Calculated properties

Calculations on La3Mg5 [Cmmm] with r²SCAN yield an average volume per atom of 29.7 Å^3/atom.
With r²SCAN, we obtain for Bi2ScO6 [P321] an average volume per atom of 13.4 Å^3/atom.
With r²SCAN, we obtain for Sr5SnSi2 [I4/mcm] an average volume per atom of 34.1 Å^3/atom.
Calculations on Ti4Cr2Ge5 [Ibam] with r²SCAN yield an average volume per atom of 15.1 Å^3/atom.